TiF3 adsorbed on N/Ti-terminated TiN(100); detailed balance with unit sticking on r2SCAN+rVV10//rev-vdW-DF2 (remark: the same calculation in rev-vdW-DF2 missed its lab check on binding energies); log10 of the rate constant for desorption in s⁻¹ at 200 °C -12.4; log10 of the rate constant for desorption in s⁻¹ at 300 °C -7.1; log10 of the rate constant for desorption in s⁻¹ at 400 °C -3.4